DFT results

We ran r2SCAN on NiLa3Si2 (Pnma) and found that its avg. Bader vol. (La) is 25.2 Å³, its avg. Bader vol. (Ni) is 18.6 Å³ and its avg. Bader vol. (Si) is 29.9 Å³.
We ran r2SCAN on Nb8Pt (I4/mmm) and found that its avg. Bader vol. (Nb) is 17.0 Å³ and its avg. Bader vol. (Pt) is 22.5 Å³.
When Sc8As3PTe4 (R-3m) is calculated with r2SCAN, the avg. Bader vol. (Sc) is 11.7 Å³, the avg. Bader vol. (As) is 31.0 Å³, the avg. Bader vol. (P) is 29.5 Å³ and the avg. Bader vol. (Te) is 36.7 Å³.
When La6GeSe2S3 (C2/m) is calculated with r2SCAN+rVV10, the avg. Bader vol. (La) is 23.1 Å³, the avg. Bader vol. (Ge) is 34.7 Å³, the avg. Bader vol. (Se) is 32.7 Å³ and the avg. Bader vol. (S) is 28.9 Å³.
When C10H18Cu2N4O10 (P-1) is calculated with r2SCAN+rVV10, the avg. Bader vol. (N) is 15.0 Å³, the avg. Bader vol. (H) is 3.6 Å³, the avg. Bader vol. (Cu) is 11.7 Å³, the avg. Bader vol. (C) is 7.9 Å³ and the avg. Bader vol. (O) is 16.2 Å³.
We ran r2SCAN on calcium indium oxide (Cmcm) and found that its avg. Bader vol. (Ca) is 11.4 Å³, its avg. Bader vol. (In) is 11.7 Å³ and its avg. Bader vol. (O) is 13.4 Å³.
We ran r2SCAN+rVV10 on La4AsTe2S (P2/m) and found that its avg. Bader vol. (La) is 23.9 Å³, its avg. Bader vol. (As) is 34.6 Å³, its avg. Bader vol. (Te) is 41.9 Å³ and its avg. Bader vol. (S) is 29.6 Å³.
We ran r2SCAN on WTiCe2N6 (P21/c) and found that its avg. Bader vol. (Ce) is 15.7 Å³, its avg. Bader vol. (Ti) is 7.2 Å³, its avg. Bader vol. (W) is 9.3 Å³ and its avg. Bader vol. (N) is 12.1 Å³.
When Ni3Bi2 (Ibam) is calculated with r2SCAN, the avg. Bader vol. (Ni) is 12.6 Å³ and the avg. Bader vol. (Bi) is 30.2 Å³.
When Al2ZnIr3 (P4/mmm) is calculated with r2SCAN, the avg. Bader vol. (Ir) is 20.9 Å³, the avg. Bader vol. (Zn) is 9.6 Å³ and the avg. Bader vol. (Al) is 4.1 Å³.
We ran r2SCAN on Ga2InMg8 (C2/m) and found that its avg. Bader vol. (Mg) is 9.3 Å³, its avg. Bader vol. (In) is 56.6 Å³ and its avg. Bader vol. (Ga) is 50.7 Å³.
When Ti3BBi (Cmcm) is calculated with r2SCAN, the avg. Bader vol. (Ti) is 12.0 Å³, the avg. Bader vol. (B) is 16.6 Å³ and the avg. Bader vol. (Bi) is 30.9 Å³.
We ran r2SCAN on CsCl-type PdCa and found that its avg. Bader vol. (Ca) is 13.5 Å³ and its avg. Bader vol. (Pd) is 29.5 Å³.
We ran r2SCAN on AgZnGa5 (C2/c) and found that its avg. Bader vol. (Ag) is 20.0 Å³, its avg. Bader vol. (Zn) is 16.1 Å³ and its avg. Bader vol. (Ga) is 18.0 Å³.
We ran r2SCAN on AuIrCa6 (P-31c) and found that its avg. Bader vol. (Ca) is 23.6 Å³, its avg. Bader vol. (Ir) is 73.4 Å³ and its avg. Bader vol. (Au) is 67.4 Å³.
When C15H14Br2N2O3 (P-1) is calculated with r2SCAN+rVV10, the avg. Bader vol. (C) is 9.9 Å³, the avg. Bader vol. (H) is 5.7 Å³, the avg. Bader vol. (O) is 16.4 Å³, the avg. Bader vol. (N) is 12.1 Å³ and the avg. Bader vol. (Br) is 34.8 Å³.
When Ag4Ca4Sr3 (Immm) is calculated with r2SCAN, the avg. Bader vol. (Sr) is 24.4 Å³, the avg. Bader vol. (Ca) is 19.9 Å³ and the avg. Bader vol. (Ag) is 52.7 Å³.
When AlZn2Fe5 (I4/mmm) is calculated with r2SCAN, the avg. Bader vol. (Fe) is 13.2 Å³, the avg. Bader vol. (Zn) is 12.7 Å³ and the avg. Bader vol. (Al) is 7.8 Å³.
When AmIn2Te4 (Cccm) is calculated with r2SCAN+rVV10, the avg. Bader vol. (In) is 21.9 Å³, the avg. Bader vol. (Am) is 25.9 Å³ and the avg. Bader vol. (Te) is 41.6 Å³.
We ran r2SCAN+rVV10 on C12H12Cl2GaN (P21) and found that its avg. Bader vol. (N) is 9.0 Å³, its avg. Bader vol. (H) is 6.6 Å³, its avg. Bader vol. (Ga) is 12.1 Å³, its avg. Bader vol. (C) is 11.0 Å³ and its avg. Bader vol. (Cl) is 34.9 Å³.
We ran r2SCAN on Li7N2Br (Cmmm) and found that its avg. Bader vol. (Li) is 3.7 Å³, its avg. Bader vol. (N) is 31.8 Å³ and its avg. Bader vol. (Br) is 41.2 Å³.
We ran r2SCAN on Al6Y2La (P6/mmm) and found that its avg. Bader vol. (La) is 23.0 Å³, its avg. Bader vol. (Y) is 17.3 Å³ and its avg. Bader vol. (Al) is 23.6 Å³.
We ran r2SCAN on MgGa2 (Pbam) and found that its avg. Bader vol. (Mg) is 6.8 Å³ and its avg. Bader vol. (Ga) is 24.3 Å³.
When TiTa3C4 (Pm-3m) is calculated with r2SCAN, the avg. Bader vol. (Ti) is 8.0 Å³, the avg. Bader vol. (Ta) is 10.6 Å³ and the avg. Bader vol. (C) is 11.8 Å³.